Relaxed structures from a DFT study of interstitial N at the Si core of the 90° Shockley partial in SiC (F-43m)

They can include metastable forms and reference structures, such as a clean host or a free molecule. Learned potentials proposed many of the starting structures, and made any amorphous part.

The defect in the dipole's cell (C288NSi288, charge -1), relaxed in r2SCAN:
577
Lattice="15.0888 -15.1411 0.0158 16.9147 15.1411 -0.0209 0 0 12.3218" pbc="T T T"
Si 17.462 -12.288 0.018
C 17.396 -10.401 0.014
Si 13.838 -9.78 0.009
Si 19.152 -9.751 0.018
C 8.443 -7.889 0.009
C 19.138 -7.874 0.013
Si 15.608 -7.255 0.007
Si 20.906 -7.256 0.015
C 15.645 -5.365 0.004
C 20.926 -5.381 0.013
Si 22.699 -4.786 0.026
Si 17.431 -4.735 0.005
C 22.752 -2.899 0.025
C 27.845 -2.917 0.007
Si 2.871 -2.2 0.003
Si 14.029 -2.197 0.002
C 2.61 -0.312 0.026
C 14.278 -0.314 0.014
Si 0.81 0.319 0.001
Si 16.081 0.32 -0.003
C 16.273 2.21 0.001
C 27.268 2.157 0.004
C 11.079 2.35 -0.005
Si 18.074 2.84 -0.004
Si 29.045 2.829 -0.007
Si 12.825 2.898 0.003
C 18.151 4.731 0.001
C 23.548 4.68 0.025
C 12.868 4.766 0.009
Si 25.352 5.329 0
Si 9.343 5.386 -0.004
Si 14.627 5.376 0.004
Si 19.947 5.352 0.003
C 9.338 7.243 0.002
C 19.964 7.25 0
C 14.635 7.255 0.007
Si 11.102 7.85 0.023
Si 16.398 7.886 -0.001
Si 21.754 7.884 0.002
C 11.08 9.715 0.049
C 16.361 9.773 -0.006
C 21.727 9.783 -0.011
Si 12.826 10.354 0.006
Si 18.125 10.406 -0.011
Si 14.47 12.906 -0.019
Si 10.932 0.497 0.095
Si 23.543 2.755 0.063
Si 24.522 -2.323 0.171
C 25.056 -0.499 0.605
Si 8.828 0.506 0.988
C 26.591 -0.493 1.315
C 9.412 -2.788 1.422
C 13.054 -12.936 1.546
C 14.74 -10.408 1.549
C 20.039 -10.384 1.547
C 11.13 -7.889 1.545
C 16.492 -7.887 1.548
Si 12.931 -7.255 1.545
C 12.968 -5.358 1.542
C 18.292 -5.371 1.546
C 7.548 -5.317 1.534
Si 9.371 -4.684 1.491
Si 14.772 -4.731 1.544
C 20.149 -2.869 1.541
C 3.815 -2.825 1.544
C 14.882 -2.841 1.543
Si 5.602 -2.169 1.547
Si 11.32 -2.155 1.524
Si 16.696 -2.206 1.537
C 22.171 -0.381 1.489
C 16.945 -0.321 1.521
Si 18.761 0.309 1.496
Si 30.177 0.311 1.511
C 3.27 2.222 1.538
C 13.632 2.217 1.55
C 18.96 2.198 1.528
C 8.46 2.297 1.467
Si 15.413 2.843 1.545
Si 20.792 2.803 1.532
Si 5.005 2.88 1.535
Si 10.2 2.941 1.534
C 15.491 4.734 1.544
C 20.844 4.707 1.541
C 26.244 4.665 1.536
C 10.218 4.795 1.544
Si 6.706 5.387 1.532
Si 17.27 5.364 1.541
C 22.665 7.246 1.544
C 17.287 7.256 1.54
Si 13.746 7.871 1.549
Si 19.067 7.886 1.538
C 13.713 9.749 1.549
C 19.036 9.781 1.531
Si 15.462 10.394 1.535
Si 20.816 10.422 1.528
C 15.371 12.28 1.522
Si 17.111 12.929 1.521
C 16.891 14.82 1.518
Si 14.818 -12.297 1.551
Si 11.132 -9.804 1.551
Si 16.509 -9.774 1.552
C 21.777 -7.89 1.55
Si 18.263 -7.254 1.551
Si 23.545 -7.295 1.556
Si 7.544 -7.238 1.551
C 23.541 -5.445 1.562
Si 20.066 -4.753 1.55
Si 25.29 -4.839 1.627
Si 21.923 -2.272 1.555
Si 26.965 -2.33 1.554
C 5.323 -0.282 1.585
C 11.678 -0.288 1.617
Si 3.482 0.333 1.555
Si 13.454 0.323 1.573
Si 26.269 2.727 1.55
Si 22.652 5.326 1.564
Si 11.987 5.377 1.55
C 11.987 7.244 1.56
C 25.263 -2.994 1.715
C 24.383 2.107 1.655
Si 23.919 0.232 1.868
C 8.898 -0.337 2.627
Si 8.554 -2.138 2.962
C 29.279 -0.336 3.009
Si 21.339 0.268 3.018
Si 27.403 0.265 2.962
C 15.721 -12.929 3.089
Si 17.475 -12.291 3.095
C 12.051 -10.423 3.087
C 17.399 -10.406 3.091
Si 13.836 -9.783 3.087
Si 19.157 -9.769 3.09
C 8.441 -7.886 3.092
C 13.824 -7.889 3.085
C 19.134 -7.894 3.088
Si 15.608 -7.257 3.086
Si 20.897 -7.277 3.088
Si 10.235 -7.228 3.083
C 15.646 -5.368 3.083
C 20.903 -5.418 3.089
C 10.254 -5.301 3.069
Si 22.668 -4.846 3.095
Si 6.642 -4.656 3.075
Si 12.08 -4.705 3.078
Si 17.43 -4.736 3.084
C 22.676 -3.019 3.09
C 27.848 -2.902 3.102
C 12.167 -2.819 3.079
C 17.535 -2.849 3.079
C 6.63 -2.722 3.058
Si 2.874 -2.201 3.084
Si 14.021 -2.191 3.083
Si 19.324 -2.223 3.078
C 2.638 -0.31 3.087
C 14.313 -0.312 3.089
C 19.547 -0.335 3.056
Si 0.834 0.321 3.07
Si 16.105 0.32 3.074
Si 6.085 0.432 3.141
C 16.284 2.21 3.077
C 21.658 2.156 3.095
C 27.244 2.163 3.063
C 5.859 2.285 3.081
C 10.986 2.263 3.089
Si 12.771 2.85 3.089
Si 18.082 2.838 3.073
Si 29.034 2.819 3.059
Si 7.609 2.883 3.063
C 12.843 4.737 3.091
C 18.157 4.733 3.078
C 23.545 4.681 3.126
C 7.589 4.768 3.06
Si 25.352 5.329 3.084
Si 9.342 5.398 3.083
Si 14.614 5.36 3.085
Si 19.953 5.355 3.081
C 14.629 7.245 3.086
C 9.336 7.255 3.087
C 19.973 7.259 3.077
Si 11.106 7.847 3.106
Si 16.395 7.881 3.08
Si 21.767 7.899 3.08
C 11.09 9.701 3.131
C 16.36 9.77 3.075
C 21.754 9.814 3.068
Si 12.826 10.358 3.095
Si 18.125 10.406 3.07
C 18.028 12.295 3.061
Si 14.466 12.916 3.054
Si 10.729 0.37 3.166
Si 23.532 2.758 3.184
Si 24.356 -2.348 3.268
N 7.734 0.056 3.463
C 23.844 -0.513 3.731
C 22.305 -0.501 4.404
C 26.734 -0.38 4.546
C 13.041 -12.939 4.62
Si 14.813 -12.302 4.626
C 14.737 -10.411 4.628
C 20.04 -10.377 4.634
Si 11.15 -9.779 4.627
Si 16.508 -9.776 4.629
C 11.14 -7.873 4.62
C 16.49 -7.889 4.627
C 21.78 -7.882 4.628
Si 18.261 -7.258 4.626
Si 23.547 -7.282 4.643
Si 7.545 -7.227 4.632
Si 12.936 -7.247 4.622
C 12.972 -5.355 4.617
C 18.288 -5.378 4.625
C 23.544 -5.426 4.648
C 7.547 -5.297 4.623
Si 20.06 -4.767 4.625
Si 14.774 -4.729 4.621
Si 9.357 -4.632 4.614
C 20.135 -2.892 4.621
C 3.821 -2.825 4.616
C 14.884 -2.842 4.619
C 9.382 -2.674 4.606
Si 21.906 -2.328 4.612
Si 26.96 -2.272 4.631
Si 16.695 -2.204 4.619
Si 5.605 -2.145 4.607
Si 11.32 -2.142 4.631
C 16.939 -0.319 4.617
Si 3.467 0.337 4.633
Si 13.454 0.316 4.626
Si 18.739 0.314 4.601
Si 30.156 0.309 4.567
C 3.269 2.227 4.622
C 13.636 2.212 4.62
C 18.948 2.204 4.616
Si 15.416 2.841 4.617
Si 20.773 2.819 4.62
Si 26.34 2.808 4.635
Si 5.005 2.888 4.626
Si 10.195 2.958 4.634
C 15.492 4.733 4.622
C 20.839 4.72 4.625
C 26.28 4.712 4.619
C 10.224 4.814 4.624
Si 22.647 5.342 4.646
Si 6.709 5.393 4.608
Si 11.989 5.384 4.633
Si 17.272 5.363 4.619
C 11.992 7.249 4.643
C 17.289 7.255 4.619
C 22.664 7.259 4.626
Si 13.75 7.871 4.629
Si 19.07 7.887 4.617
C 13.718 9.746 4.628
C 19.039 9.782 4.61
Si 15.464 10.398 4.614
Si 20.82 10.425 4.607
C 15.372 12.287 4.6
Si 17.113 12.931 4.598
C 16.891 14.823 4.578
Si 25.3 -4.825 4.686
C 25.278 -2.972 4.74
C 5.253 -0.266 4.652
C 11.671 -0.304 4.655
C 24.558 2.142 4.74
C 8.437 2.435 4.666
Si 8.642 0.598 4.844
Si 24.988 0.26 4.953
Si 21.512 0.26 6.048
C 10.267 -5.315 6.141
Si 8.318 -2.1 6.134
C 19.634 -0.338 6.102
C 29.362 -0.339 6.122
Si 27.569 0.264 6.079
C 21.69 2.158 6.137
C 18.035 12.3 6.141
Si 14.472 12.908 6.141
C 15.714 -12.928 6.166
Si 17.466 -12.287 6.171
C 12.056 -10.415 6.168
C 17.398 -10.399 6.169
Si 13.839 -9.778 6.169
Si 19.154 -9.748 6.166
C 8.443 -7.879 6.173
C 13.825 -7.885 6.165
C 19.139 -7.872 6.166
Si 15.61 -7.255 6.166
Si 20.908 -7.253 6.168
Si 10.24 -7.231 6.157
C 15.646 -5.365 6.164
C 20.927 -5.379 6.17
Si 22.699 -4.784 6.186
Si 6.605 -4.684 6.162
Si 12.09 -4.711 6.156
Si 17.432 -4.735 6.164
C 22.753 -2.898 6.186
C 27.846 -2.914 6.167
C 6.528 -2.792 6.159
C 12.194 -2.829 6.154
C 17.538 -2.846 6.16
Si 2.883 -2.195 6.163
Si 14.028 -2.193 6.157
Si 19.335 -2.221 6.153
C 2.634 -0.307 6.172
C 14.304 -0.314 6.159
Si 0.822 0.321 6.152
Si 16.091 0.321 6.152
Si 6.051 0.379 6.213
Si 10.818 0.495 6.176
C 16.278 2.211 6.158
C 27.269 2.158 6.164
C 5.871 2.271 6.175
C 11.066 2.352 6.157
Si 18.076 2.842 6.154
Si 23.543 2.758 6.224
Si 29.046 2.83 6.152
Si 12.816 2.888 6.161
Si 7.573 2.989 6.175
C 18.153 4.733 6.161
C 23.549 4.684 6.187
C 7.569 4.835 6.171
C 12.868 4.763 6.17
Si 25.352 5.335 6.162
Si 9.344 5.405 6.166
Si 14.627 5.375 6.165
Si 19.949 5.355 6.164
C 9.34 7.258 6.169
C 14.637 7.256 6.168
C 19.967 7.254 6.161
Si 11.105 7.858 6.185
Si 16.4 7.887 6.16
Si 21.757 7.892 6.163
C 11.082 9.721 6.211
C 16.365 9.776 6.155
C 21.733 9.793 6.152
Si 12.828 10.357 6.167
Si 18.13 10.41 6.15
Si 24.523 -2.322 6.331
C 7.778 -0.266 6.253
C 25.057 -0.498 6.766
C 26.592 -0.492 7.475
Si 8.788 0.546 7.516
C 9.413 -2.732 7.618
C 13.054 -12.936 7.704
Si 14.818 -12.297 7.708
C 14.741 -10.408 7.708
C 20.026 -10.357 7.705
Si 11.133 -9.801 7.708
Si 16.51 -9.773 7.709
C 11.131 -7.884 7.701
C 16.493 -7.886 7.707
C 21.77 -7.861 7.716
Si 12.932 -7.253 7.705
Si 18.264 -7.252 7.708
Si 23.544 -7.284 7.72
Si 7.546 -7.225 7.715
C 12.968 -5.355 7.703
C 18.293 -5.37 7.705
C 23.541 -5.437 7.725
C 7.551 -5.293 7.701
Si 20.066 -4.752 7.709
Si 9.37 -4.652 7.667
Si 14.772 -4.729 7.704
C 20.149 -2.868 7.701
C 3.82 -2.815 7.711
C 14.88 -2.838 7.703
Si 21.923 -2.271 7.715
Si 26.966 -2.328 7.715
Si 16.695 -2.205 7.698
Si 5.602 -2.13 7.719
Si 11.338 -2.141 7.673
C 22.171 -0.38 7.65
C 11.718 -0.292 7.696
C 16.941 -0.319 7.685
Si 3.462 0.343 7.726
Si 13.472 0.324 7.694
Si 18.76 0.31 7.659
Si 30.178 0.312 7.666
C 3.252 2.232 7.699
C 13.645 2.218 7.701
C 18.961 2.199 7.688
C 8.438 2.369 7.695
Si 26.27 2.729 7.71
Si 15.42 2.845 7.7
Si 20.793 2.805 7.693
Si 4.974 2.914 7.692
Si 10.202 2.942 7.695
C 15.495 4.736 7.704
C 20.847 4.71 7.702
C 26.245 4.667 7.696
C 10.222 4.8 7.71
Si 22.654 5.331 7.726
Si 6.689 5.427 7.697
Si 11.989 5.38 7.709
Si 17.273 5.366 7.701
C 11.99 7.247 7.721
C 17.29 7.259 7.701
C 22.668 7.254 7.706
Si 13.748 7.873 7.709
Si 19.071 7.891 7.699
C 13.714 9.751 7.71
C 19.04 9.786 7.694
Si 15.463 10.395 7.696
Si 20.821 10.433 7.691
C 15.372 12.281 7.682
Si 17.112 12.93 7.679
C 16.892 14.822 7.669
Si 25.291 -4.834 7.789
C 5.273 -0.251 7.774
C 24.384 2.109 7.816
C 25.264 -2.991 7.877
Si 23.919 0.234 8.029
C 9.132 -0.282 9.146
Si 27.403 0.265 9.122
C 12.053 -10.424 9.245
Si 13.837 -9.783 9.247
C 13.825 -7.889 9.244
Si 15.61 -7.257 9.247
Si 10.239 -7.231 9.239
C 15.647 -5.367 9.244
C 10.26 -5.307 9.225
Si 12.082 -4.702 9.24
Si 17.432 -4.736 9.246
Si 6.654 -4.631 9.245
C 12.167 -2.806 9.245
C 17.535 -2.849 9.241
C 6.645 -2.661 9.242
Si 2.862 -2.198 9.244
Si 14.021 -2.188 9.243
Si 19.324 -2.223 9.24
Si 8.611 -2.1 9.191
C 2.602 -0.308 9.246
C 19.545 -0.335 9.219
C 29.28 -0.336 9.168
Si 0.815 0.322 9.23
Si 10.892 0.346 9.243
Si 16.096 0.322 9.238
Si 21.339 0.269 9.18
C 11.02 2.238 9.231
C 16.285 2.211 9.238
C 27.245 2.163 9.223
C 5.811 2.364 9.242
Si 18.083 2.839 9.233
Si 29.035 2.819 9.218
Si 12.791 2.852 9.239
Si 7.564 2.978 9.215
C 12.847 4.736 9.248
C 18.159 4.735 9.239
C 7.571 4.827 9.231
Si 25.353 5.329 9.244
Si 9.341 5.404 9.244
Si 14.617 5.361 9.244
Si 19.955 5.358 9.242
C 14.629 7.244 9.247
C 19.977 7.264 9.239
Si 16.395 7.881 9.241
Si 21.772 7.907 9.242
C 16.359 9.769 9.236
C 21.762 9.83 9.231
Si 18.123 10.405 9.231
C 18.021 12.293 9.222
Si 14.466 12.916 9.214
C 15.711 -12.927 9.25
Si 17.461 -12.285 9.257
C 17.393 -10.401 9.253
Si 19.148 -9.757 9.254
C 8.443 -7.885 9.251
C 19.13 -7.885 9.252
Si 20.892 -7.264 9.255
C 20.901 -5.408 9.253
Si 22.668 -4.841 9.258
C 22.676 -3.016 9.252
C 27.849 -2.902 9.262
C 14.29 -0.306 9.255
C 21.657 2.157 9.257
Si 23.532 2.758 9.345
C 23.546 4.682 9.287
C 9.337 7.259 9.25
Si 11.106 7.848 9.266
C 11.091 9.702 9.292
Si 12.826 10.358 9.255
Si 24.356 -2.346 9.429
Si 6 0.509 9.35
C 23.845 -0.512 9.892
Si 8.086 0.514 10.402
C 22.305 -0.5 10.566
C 26.735 -0.38 10.707
Si 30.151 0.308 10.73
C 8.429 2.324 10.731
C 16.882 14.823 10.743
C 13.038 -12.939 10.783
Si 14.809 -12.302 10.79
C 14.735 -10.411 10.791
C 20.026 -10.361 10.805
Si 11.152 -9.784 10.786
Si 16.505 -9.776 10.793
C 11.143 -7.881 10.777
C 16.489 -7.889 10.79
C 21.774 -7.871 10.796
Si 18.259 -7.257 10.792
Si 23.545 -7.281 10.806
Si 7.545 -7.234 10.791
Si 12.937 -7.249 10.782
C 12.973 -5.353 10.778
C 18.287 -5.377 10.789
C 23.543 -5.425 10.81
C 7.551 -5.305 10.783
Si 20.059 -4.765 10.791
Si 25.3 -4.826 10.847
Si 9.371 -4.67 10.778
Si 14.775 -4.728 10.783
C 20.136 -2.891 10.784
C 3.803 -2.833 10.777
C 14.883 -2.839 10.781
C 9.411 -2.747 10.775
Si 21.906 -2.327 10.774
Si 26.96 -2.272 10.792
Si 11.307 -2.153 10.803
Si 16.694 -2.205 10.781
Si 5.573 -2.143 10.776
C 5.151 -0.281 10.821
C 11.621 -0.274 10.836
C 16.929 -0.319 10.781
Si 3.411 0.334 10.798
Si 13.448 0.335 10.802
Si 18.735 0.314 10.764
C 3.248 2.228 10.786
C 13.641 2.221 10.783
C 18.945 2.204 10.778
Si 15.421 2.844 10.778
Si 20.772 2.818 10.781
Si 26.34 2.806 10.796
Si 4.973 2.91 10.792
Si 10.192 2.899 10.766
C 15.493 4.734 10.783
C 20.838 4.719 10.787
C 26.28 4.709 10.779
C 10.213 4.769 10.777
Si 22.646 5.34 10.807
Si 6.694 5.411 10.776
Si 11.982 5.368 10.791
Si 17.273 5.363 10.78
C 11.985 7.236 10.802
C 17.288 7.254 10.78
C 22.664 7.257 10.787
Si 13.746 7.865 10.789
Si 19.068 7.885 10.779
C 13.715 9.741 10.789
C 19.035 9.778 10.771
Si 15.46 10.394 10.775
Si 20.814 10.421 10.769
C 15.367 12.284 10.761
Si 17.107 12.93 10.759
C 25.278 -2.973 10.901
C 24.558 2.141 10.901
Si 24.989 0.259 11.114
C 7.781 -0.306 12.053
Si 8.318 -2.153 12.239
Si 21.511 0.259 12.208
Si 27.568 0.263 12.242
C 15.71 -12.929 12.333
C 12.055 -10.416 12.331
C 13.824 -7.886 12.326
Si 10.244 -7.25 12.317
C 10.277 -5.35 12.299
Si 6.6 -4.704 12.322
Si 12.09 -4.717 12.319
C 6.519 -2.817 12.31
C 12.194 -2.824 12.32
C 17.539 -2.846 12.321
Si 19.335 -2.221 12.315
C 19.634 -0.338 12.262
C 29.361 -0.34 12.287
Si 6.035 0.35 12.318
C 5.872 2.249 12.31
C 21.689 2.157 12.298
Si 7.586 2.936 12.284
C 7.576 4.792 12.304
C 18.026 12.296 12.302
